Within optPBE-vdW, Zn substituting for Ta in Ta3Sn [Pm-3n] (1 in 24) is found to have a density of states N(E) averaged over approximately E$_F$ ± 0.4 eV of 0.845 states/eV per atom. Within PBEsol, Pd substituting for Y in rock-salt YN [Fm-3m] (1 in 16) (remark: doubtful) is found to have a net μ$_{spin}$ per cell of 0.407 μ_B and a max. atomic spin moment m$_s$ of 0.194 μ_B. Within HSE06, the (11-20) SnSrS$_3$ surface [R-3] (film thickness 10.2 Å) is found to have an EA of 4.43 eV. Within PBEsol, Sn$_2$Ni$_2$Cu$_3$In [C2/m] is found to have a volume per atom of 15.0 Å³ per atom. Within PET-OMAD-S (machine-learned potential), a neutral vacant Hf site (Va$_{\mathrm{Hf}}$) (next to 3 C and 3 N) in TaHf$_2$C$_2$N [P3m1] (54-atom cell, chemical potentials of the pure elements) is found to have a defect formation energy of 5.22 eV. Within r2SCAN, a neutral vacant N site (Va$_{\mathrm{N}}$) (next to 2 Al and 2 Ga) in ordered Ga$_{0.25}$Al$_{0.75}$N [P-4m2] (32-atom simulation cell) (remark: doubtful) is found to have a net μ$_{spin}$ per cell of 0.500 μ_B and a max. atomic spin moment m$_s$ of 0.019 μ_B. Within BEEF-vdW, Mg substituting for Cr (12-fold site) in Cr [Pm-3n] (6.25% Mg) is found to have a density of states N(E) averaged over approximately E$_F$ ± 0.4 eV of 1.027 states/eV per atom. Within SevenNet-0 (machine-learned potential), a neutral Ga vacancy (5-fold site) in Mg3Ga2O6 [R3m] (33-atom cell, from the pure elements) is found to have a defect formation energy of 8.29 eV. Within LDA, CuTiGeSi [P4/nmm] (remark: doubtful: it includes the strain energy of another functional's geometry) is found to have an E$_{form}$ of -0.44 eV atom⁻¹. A neutral vacancy on the Pt sublattice (VPt) in PtFeZr2Sb2 [I-42d, No. 122] (calculated in a cell of 24 atoms) was studied in r2SCAN, where its average outward displacement of the defect's nearest neighbors equals -0.091 Å and its max. displacement of host atoms equals 0.155 Å. Within HSE06, Si-site Ge (Ge$_{\mathrm{Si}}$) (5-fold site) in CuSrSi$_3$ [I4mm] (on 1 of 27 sublattice sites) is found to have a substitution energy E$_{sub}$ of 0.02 eV. Within r2SCAN+D3(BJ)+SOC, NbSn2PtS8 [P2/m] is found to have an E$_{form}$ of -0.66 eV atom⁻¹. Cu-site Pt (Pt$_{\mathrm{Cu}}$) (next to 6 Au and 6 Cu) in Cu$_5$Au$_4$ [I4/mmm] (on 1 of 15 sublattice sites) was studied in PBEsol, where its unit cell dimension a equals 8.094 Å, its cell length c equals 3.860 Å, its average nearest-neighbor distance at the 12-coordinate dopant site equals 2.718 Å and its relative change in mean atomic volume equals 0.975 %. Within PBEsol+DMFT, Co$_4$YMg [F-43m] is found to have a calculated band gap of 0.00 eV. Zn$_3$La$_2$Ge [Pmm2] was studied in GAM, where its density of states N(E) averaged over approximately E$_F$ ± 0.4 eV equals 0.930 states/eV per atom. Within PBEsol, Cd-site Li (Li$_{\mathrm{Cd}}$) in orthorhombic CdP$_2$ (on 1 of 8 sublattice sites) (remark: doubtful) is found to have a net μ$_{spin}$ per cell of 0.178 μ_B and a max. atomic spin moment m$_s$ of 0.011 μ_B. the (100) InBaP surface [Pnma] (film thickness 15.2 Å) was studied in PBEsol, where its calculated band gap equals 0.00 eV. Within LDA, the (110) GeTe$_2$ surface [I-42d] (film thickness 20.5 Å) (remark: doubtful: it includes the strain energy of another functional's geometry) is found to have a specific surface energy of 0.40 J/m2. CaBa$_2$B$_2$S$_6$ [C2/m] was studied in PBEsol, where its electron effective mass equals 0.79 mₑ. P substituting for S in Pd3S [Cmcm] (1 in 8) was studied in r2SCAN, where its density of states N(E) averaged over approximately E$_F$ ± 0.4 eV equals 0.510 states/eV per atom. Within HSE06, the (10-10) AlZn$_2$PdY$_4$ surface [R-3m] (film thickness 7.2 Å) (remark: doubtful: it includes the strain energy of another functional's geometry) is found to have a specific surface energy of 1.26 J/m2. ZnNiPt$_2$ [I4/mmm] was studied in LDA, where its calculated band gap equals 0.00 eV. Within LDA, Ta-site Pb (Pb$_{\mathrm{Ta}}$) in Mo$_2$WTa$_2$Si$_3$ [C2/c] (on 1 of 8 sublattice sites) is found to have a density of states N(E) averaged over approximately E$_F$ ± 0.4 eV of 0.555 states/eV per atom. The (100) surface of LaNiAgSi2 [P4/nmm] (6.3 Å film) was studied in r2SCAN, where its specific surface energy equals 1.47 J/m2.